Simulation summary

SevenNet-0 (machine-learned potential) predicts that alpha-Co has a lowest optical phonon at the zone centre (negative if imaginary) of 134.3 cm⁻¹. DFT (PBE) gives Ge2 Ni1 Pd1 (Pmn2_1, No. 31) ([100] axis strained uniaxially by +0.5%) a volume of 15.5 Å³ per atom. SevenNet-l3i5 (machine-learned potential) gives Bi1 Li2 Nb1 O6 (R-3, No. 148) a volume of 11.7 Å³ per atom. DFT (r2SCAN) gives TiVN2 (Pmm2) (+1% biaxial strain in the (010) plane) a density of states within about 0.2 eV of the Fermi level of 0.767 states/eV per atom, a mean Fermi velocity of 2.122 10⁵ m/s, an energy relative to the unstrained cell of 3.815 meV/atom and a mean in-plane stress, positive in tension of 7.021 GPa.